Calculated properties

| Compound | Space group | System | Theory | Remark | Result | experimental value |
|---|---|---|---|---|---|---|
| Al$_2$BiSbO$_8$ | Cmmm | - | r2SCAN+rVV10 | - | m$_h$* (harmonic average over directions) 1.333 m0 | - |
| Nb$_3$Hg | Pm-3n | - | SevenNet-0 (machine-learned potential) | - | E$_{form}$ 0.14 eV atom⁻¹ | - |
| Rb2Sc2F4Br3Cl | I4mm | -3% biaxial strain in the (001) plane | PBEsol | - | min. optical phonon freq. at Γ (imag. as negative) -89.90 1/cm; one-third of the trace of the high-frequency dielectric tensor 3.046; long-wavelength refractive index n$_∞$ averaged over polarisation directions 1.745; optical birefringence (extraordinary minus ordinary) 0.187 | - |
| Zr$_2$CO | R-3m | under an applied pressure of 6 GPa | r²SCAN | - | unit-cell parameter a 3.254 angstrom; unit cell dimension c 16.12 angstrom; mass density 7.090 g/cm3; mean NN distance 2.282 angstrom; smallest first-neighbour distance of zirconium 2.252 angstrom; longest Zr bond length in the first coordination shell 2.370 angstrom | - |
| ordered CdS$_{0.2}$Se$_{0.2}$Te$_{0.6}$ | R3m | uniaxially strained by -0.8% along [0001] | PET-OMAD-S (machine-learned potential) | without LO-TO splitting | highest phonon wavenumber at q = 0 (without LO–TO splitting) 269 1/cm | - |
| WMo$_2$S$_5$Te | P3m1 | biaxially strained by +0.5% in the (0001) plane | r2SCAN+D3(BJ) | - | unit-cell parameter a 3.242 angstrom; unit cell dimension c 18.86 angstrom; mass density 6.420 g/cm3; mean NN distance 2.444 angstrom; smallest first-neighbour distance of molybdenum 2.397 angstrom; longest Mo bond length in the first coordination shell 2.694 angstrom | - |
| ordered Ag$_3$Ta$_{0.5}$Nb$_{0.5}$S$_4$ | P-4m2 | - | BLYP | - | cell volume per atom 31.9 Å^3/atom | - |
| BaO | P42/mnm | - | HISS+SOC | - | calculated minimum direct band gap 3.713 eV | BaO (NaCl type, Fm-3m): smallest direct gap 3.98 eV (single crystal, 2 K, direct gap at X point) |
| Cd$_2$YSbO$_6$ | R3 | - | LDA | - | calculated bandgap energy 1.94 eV | - |
| ordered In$_{0.75}$Ga$_{0.25}$P$_{0.5}$As$_{0.5}$ | Amm2 | +2.25% [100]/[010] shear strain | LDA | doubtful: the gap is so narrow that the bands may be crossed or inverted | calculated bandgap energy 0.05 eV | - |
| ordered LiBeP$_{0.5}$Sb$_{0.5}$ | P4mm | - | HSEsol | - | calculated bandgap energy 1.10 eV | - |
| SrMg$_3$Cd$_2$ | P6/mmm | - | r²SCAN | - | mass density 4.084 g/cm3; mean NN distance 3.085 angstrom; unit-cell parameter a 6.112 angstrom; unit cell dimension c 4.843 angstrom; avg. NN distance at the Cd site (6 neighbors) 2.996 angstrom | - |
| SiTeS4 | P2/m | - | HSE06+D3(BJ) | - | electron effective mass 0.24 m0 | - |
| MgIn$_2$SnO$_6$ | R3 | uniaxially strained by +1% along [1-100] | r²SCAN | - | calculated minimum direct band gap 2.524 eV | - |
| wurtzite CdSe | - | biaxially strained by +1.6% in the (11-20) plane | r²SCAN | without LO-TO splitting | highest phonon wavenumber at q = 0 (without LO–TO splitting) 179 1/cm | - |
| SrNi2In2 | I4/mmm | - | BLYP | - | E$_{form}$ -0.14 eV atom⁻¹ | - |
| MgZn5O6 | P-3m1 | at 3 GPa | HSE06 | - | calculated bandgap energy 3.20 eV | - |
| ordered In$_{2.5}$Ga$_{0.5}$PBi$_2$ | C2 | - | PET-OMat-S (machine-learned potential) | without LO-TO splitting | highest phonon wavenumber at q = 0 (without LO–TO splitting) 279 1/cm | - |
| Rb$_2$CrH$_5$ | P4/mmm | - | HISS | not the ground state | net magnetic moment μ 0.38 Bohr magnetons per atom | - |
| KSrSb | P6$_3$/mmc | - | PET-OMAD-S (machine-learned potential) | - | elastic stiffness constant C$_{44}$ 19.27 GPa; polycrystalline Poisson's ratio ν (Hill average) 0.229; polycrystalline longitudinal sound velocity 3.473 km/s; aggregate shear-wave velocity V$_S$ 2.060 km/s; Debye temperature from elastic wave velocities 209.9 K | - |
| Y$_2$Se$_3$ | C2/m | - | HSE06 | doubtful: it includes the strain energy of another functional's geometry | E$_{form}$ -2.18 eV atom⁻¹ | - |
| Pd$_3$ZnO$_6$ | Cmmm | - | PBEsol+DMFT | - | largest persistent d-electron local moment in the paramagnet 0.035 μ_B; largest instantaneous d-shell magnetic moment 1.123 μ_B | - |
| LaTaSe4 | Cmc21 | - | B3PW91 | - | calculated bandgap energy 0.97 eV | - |
| Pd5In | P-6m2 | - | PBEsol | - | resistivity ρ at 300 K 29.3 μΩ cm | - |